{"formula": "gaseous SiMe2(OH)2", "case": "name: dihydroxydimethylsilane", "xc": "G0W0@ωB97X-D3(BJ)//ωB97X-D3(BJ)", "remark": "not checked against measurements", "binding energy of occupied level 13, counted from the highest, with levels of like energy grouped [eV]": 22.3, "binding energy of occupied level 14, counted from the highest, with levels of like energy grouped [eV]": 22.9, "binding energy of occupied level 15, counted from the highest, with levels of like energy grouped [eV]": 31.2}
{"formula": "gaseous Ga(NMe3)", "case": "name: (trimethylamine)gallium", "xc": "G0W0@ωB97X-D3(BJ)//ωB97X-D3(BJ)", "remark": "not checked against measurements", "binding energy of occupied level 13, counted from the highest, with levels of like energy grouped [eV]": 23.7, "binding energy of occupied level 14, counted from the highest, with levels of like energy grouped [eV]": 24.7, "binding energy of occupied level 15, counted from the highest, with levels of like energy grouped [eV]": 24.8, "binding energy of occupied level 16, counted from the highest, with levels of like energy grouped [eV]": 29.4}
{"formula": "gaseous WO2(OMe)", "case": "name: methoxodioxotungsten", "xc": "G0W0@ωB97X-D3(BJ)//ωB97X-D3(BJ)", "remark": "not checked against measurements", "binding energy of occupied level 13, counted from the highest, with levels of like energy grouped [eV]": 27.9, "binding energy of occupied level 14, counted from the highest, with levels of like energy grouped [eV]": 28.3, "binding energy of occupied level 15, counted from the highest, with levels of like energy grouped [eV]": 31.8}
{"formula": "gaseous IrCp(NMe3)", "case": "name: (cyclopentadienyl)(trimethylamine)iridium", "xc": "G0W0@ωB97X-D3(BJ)//ωB97X-D3(BJ)", "remark": "not checked against measurements", "binding energy of occupied level 13, counted from the highest, with levels of like energy grouped [eV]": 13.2, "binding energy of occupied level 14, counted from the highest, with levels of like energy grouped [eV]": 13.4, "binding energy of occupied level 15, counted from the highest, with levels of like energy grouped [eV]": 13.8, "binding energy of occupied level 16, counted from the highest, with levels of like energy grouped [eV]": 14.7, "binding energy of occupied level 17, counted from the highest, with levels of like energy grouped [eV]": 16.6, "binding energy of occupied level 18, counted from the highest, with levels of like energy grouped [eV]": 17.0}
{"formula": "gaseous SnH(NMe2)2", "case": "name: bis(dimethylamido)hydridotin", "xc": "G0W0@ωB97X-D3(BJ)//ωB97X-D3(BJ)", "remark": "not checked against measurements", "binding energy of occupied level 13, counted from the highest, with levels of like energy grouped [eV]": 14.9, "binding energy of occupied level 14, counted from the highest, with levels of like energy grouped [eV]": 15.2, "binding energy of occupied level 15, counted from the highest, with levels of like energy grouped [eV]": 15.6, "binding energy of occupied level 16, counted from the highest, with levels of like energy grouped [eV]": 16.7, "binding energy of occupied level 17, counted from the highest, with levels of like energy grouped [eV]": 19.8, "binding energy of occupied level 18, counted from the highest, with levels of like energy grouped [eV]": 20.1}
{"formula": "gaseous HfCp2(NH2)", "case": "name: amidobis(cyclopentadienyl)hafnium", "xc": "G0W0@ωB97X-D3(BJ)//ωB97X-D3(BJ)", "remark": "not checked against measurements", "binding energy of occupied level 13, counted from the highest, with levels of like energy grouped [eV]": 17.9, "binding energy of occupied level 14, counted from the highest, with levels of like energy grouped [eV]": 22.4, "binding energy of occupied level 15, counted from the highest, with levels of like energy grouped [eV]": 24.8, "binding energy of occupied level 16, counted from the highest, with levels of like energy grouped [eV]": 26.8, "binding energy of occupied level 17, counted from the highest, with levels of like energy grouped [eV]": 38.0, "binding energy of occupied level 18, counted from the highest, with levels of like energy grouped [eV]": 38.9}
{"formula": "gaseous CoCp(C2Me2)(CO)", "case": "name: (2-butyne)(carbonyl)(cyclopentadienyl)cobalt", "xc": "G0W0@ωB97X-D3(BJ)//ωB97X-D3(BJ)", "remark": "not checked against measurements", "binding energy of occupied level 13, counted from the highest, with levels of like energy grouped [eV]": 14.6, "binding energy of occupied level 14, counted from the highest, with levels of like energy grouped [eV]": 15.1, "binding energy of occupied level 15, counted from the highest, with levels of like energy grouped [eV]": 15.2, "binding energy of occupied level 16, counted from the highest, with levels of like energy grouped [eV]": 16.0, "binding energy of occupied level 17, counted from the highest, with levels of like energy grouped [eV]": 17.5, "binding energy of occupied level 18, counted from the highest, with levels of like energy grouped [eV]": 18.0}
{"formula": "gaseous Ta(tBu)F4", "case": "name: (tert-butyl)tetrafluorotantalum", "xc": "G0W0@ωB97X-D3(BJ)//ωB97X-D3(BJ)", "remark": "not checked against measurements", "binding energy of occupied level 13, counted from the highest, with levels of like energy grouped [eV]": 16.3, "binding energy of occupied level 14, counted from the highest, with levels of like energy grouped [eV]": 16.3, "binding energy of occupied level 15, counted from the highest, with levels of like energy grouped [eV]": 16.8, "binding energy of occupied level 16, counted from the highest, with levels of like energy grouped [eV]": 17.1, "binding energy of occupied level 17, counted from the highest, with levels of like energy grouped [eV]": 18.7, "binding energy of occupied level 18, counted from the highest, with levels of like energy grouped [eV]": 23.0}
{"formula": "gaseous Mo(C4H6)(CO)2", "case": "name: (butadiene)dicarbonylmolybdenum", "xc": "G0W0@ωB97X-D3(BJ)//ωB97X-D3(BJ)", "remark": "not checked against measurements", "binding energy of occupied level 13, counted from the highest, with levels of like energy grouped [eV]": 17.6, "binding energy of occupied level 14, counted from the highest, with levels of like energy grouped [eV]": 17.9, "binding energy of occupied level 15, counted from the highest, with levels of like energy grouped [eV]": 18.2, "binding energy of occupied level 16, counted from the highest, with levels of like energy grouped [eV]": 20.8, "binding energy of occupied level 17, counted from the highest, with levels of like energy grouped [eV]": 23.2, "binding energy of occupied level 18, counted from the highest, with levels of like energy grouped [eV]": 25.7}
{"formula": "gaseous NiI(NH2)", "case": "name: amidoiodonickel", "xc": "G0W0@ωB97X-D3(BJ)//ωB97X-D3(BJ)", "remark": "not checked against measurements", "binding energy of occupied level 13, counted from the highest, with levels of like energy grouped [eV]": 12.9, "binding energy of occupied level 14, counted from the highest, with levels of like energy grouped [eV]": 13.4, "binding energy of occupied level 15, counted from the highest, with levels of like energy grouped [eV]": 13.9, "binding energy of occupied level 16, counted from the highest, with levels of like energy grouped [eV]": 14.7, "binding energy of occupied level 17, counted from the highest, with levels of like energy grouped [eV]": 15.6, "binding energy of occupied level 18, counted from the highest, with levels of like energy grouped [eV]": 16.9}
{"formula": "gaseous CrO2(OH)", "case": "name: hydroxodioxochromium", "xc": "G0W0@ωB97X-D3(BJ)//ωB97X-D3(BJ)", "remark": "not checked against measurements", "binding energy of occupied level 13, counted from the highest, with levels of like energy grouped [eV]": 29.3, "binding energy of occupied level 14, counted from the highest, with levels of like energy grouped [eV]": 31.6}
{"formula": "gaseous Ru(acac)2(CO)", "case": "name: bis(acetylacetonato)(carbonyl)ruthenium", "xc": "G0W0@ωB97X-D3(BJ)//ωB97X-D3(BJ)", "remark": "not checked against measurements", "binding energy of occupied level 13, counted from the highest, with levels of like energy grouped [eV]": 13.7, "binding energy of occupied level 14, counted from the highest, with levels of like energy grouped [eV]": 14.1, "binding energy of occupied level 15, counted from the highest, with levels of like energy grouped [eV]": 14.2, "binding energy of occupied level 16, counted from the highest, with levels of like energy grouped [eV]": 14.3, "binding energy of occupied level 17, counted from the highest, with levels of like energy grouped [eV]": 14.3, "binding energy of occupied level 18, counted from the highest, with levels of like energy grouped [eV]": 14.6}
{"formula": "gaseous ZrCl3(StBu)", "case": "name: (tert-butanethiolato)trichlorozirconium", "xc": "G0W0@ωB97X-D3(BJ)//ωB97X-D3(BJ)", "remark": "not checked against measurements", "binding energy of occupied level 13, counted from the highest, with levels of like energy grouped [eV]": 15.8, "binding energy of occupied level 14, counted from the highest, with levels of like energy grouped [eV]": 16.0, "binding energy of occupied level 15, counted from the highest, with levels of like energy grouped [eV]": 18.3, "binding energy of occupied level 16, counted from the highest, with levels of like energy grouped [eV]": 21.6, "binding energy of occupied level 17, counted from the highest, with levels of like energy grouped [eV]": 22.9, "binding energy of occupied level 18, counted from the highest, with levels of like energy grouped [eV]": 24.4}
{"formula": "gaseous Hf(NMe2)2(OiPr)", "case": "name: bis(dimethylamido)(isopropoxo)hafnium", "xc": "G0W0@ωB97X-D3(BJ)//ωB97X-D3(BJ)", "remark": "not checked against measurements", "binding energy of occupied level 13, counted from the highest, with levels of like energy grouped [eV]": 15.3, "binding energy of occupied level 14, counted from the highest, with levels of like energy grouped [eV]": 15.4, "binding energy of occupied level 15, counted from the highest, with levels of like energy grouped [eV]": 15.8, "binding energy of occupied level 16, counted from the highest, with levels of like energy grouped [eV]": 16.2, "binding energy of occupied level 17, counted from the highest, with levels of like energy grouped [eV]": 19.2, "binding energy of occupied level 18, counted from the highest, with levels of like energy grouped [eV]": 19.7}
{"formula": "gaseous P(vinyl)2", "case": "name: divinylphosphorus", "xc": "G0W0@ωB97X-D3(BJ)//ωB97X-D3(BJ)", "remark": "not checked against measurements", "binding energy of occupied level 13, counted from the highest, with levels of like energy grouped [eV]": 17.8, "binding energy of occupied level 14, counted from the highest, with levels of like energy grouped [eV]": 19.0, "binding energy of occupied level 15, counted from the highest, with levels of like energy grouped [eV]": 20.8, "binding energy of occupied level 16, counted from the highest, with levels of like energy grouped [eV]": 24.3, "binding energy of occupied level 17, counted from the highest, with levels of like energy grouped [eV]": 24.9}
{"formula": "gaseous MoCl5(thf)", "case": "name: pentachloro(tetrahydrofuran)molybdenum", "xc": "G0W0@ωB97X-D3(BJ)//ωB97X-D3(BJ)", "remark": "not checked against measurements", "binding energy of occupied level 13, counted from the highest, with levels of like energy grouped [eV]": 13.2, "binding energy of occupied level 14, counted from the highest, with levels of like energy grouped [eV]": 13.3, "binding energy of occupied level 15, counted from the highest, with levels of like energy grouped [eV]": 13.4, "binding energy of occupied level 16, counted from the highest, with levels of like energy grouped [eV]": 13.5, "binding energy of occupied level 17, counted from the highest, with levels of like energy grouped [eV]": 13.6, "binding energy of occupied level 18, counted from the highest, with levels of like energy grouped [eV]": 13.6}